DFT results

At the PET-OMat-S (machine-learned potential) level, Mg3Cd4SeTe6 (No. 8) (+1% biaxial strain in the (001) plane) shows an E(ε) − E(0) of 0.980 meV per atom and a ⟨σ∥⟩ (tension positive) of 0.460 GPa.

According to GGA-PBEsol, Ca2RuO4 (No. 64) (-1% biaxial strain in the (001) plane) (remark: doubtful) has an E(ε) − E(0) of 1.923 meV per atom and a ⟨σ∥⟩ (tension positive) of -2.276 GPa.

According to DFT-LDA, ordered PbS0.4Se0.6 (No. 166) (+1.5% uniaxial strain along [11-20]) has an E(ε) − E(0) of 1.219 meV per atom and a σ (uniaxial, tension positive) of 1.003 GPa.

At the GGA-PBEsol level, a sheet of ordered GaSe0.75S0.25 (-1% biaxial strain in its plane) shows an E(ε) − E(0) of 2.162 meV per atom and a mean in-plane 2D stress (positive = tensile) of -1.023 N/m.

At the PET-MAD-S 1.6 (machine-learned potential) level, InAlN2 (P3m1) (+1.5% uniaxial strain along [0001]) shows an E(ε) − E(0) of 2.631 meV per atom and a σ (uniaxial, tension positive) of 4.363 GPa.

According to EAM (force field), Fe5Pt3Ni2 (P4/mmm) (-1.5% biaxial strain in the (100) plane) has an E(ε) − E(0) of 3.569 meV per atom and a ⟨σ∥⟩ (tension positive) of -3.095 GPa.

According to MACE-MPA-0 (machine-learned potential), ordered Sc0.5Ga0.5N (No. 156) (+3% biaxial strain in the (11-20) plane) has an E(ε) − E(0) of 14.09 meV per atom and a ⟨σ∥⟩ (tension positive) of 5.825 GPa.

At the PET-OMat-S (machine-learned potential) level, Ba2NbTiO6 (No. 123) (+2.25% shear strain between [100] and [001]) shows an E(ε) − E(0) of 2.028 meV per atom and a shearing stress of 2.100 GPa.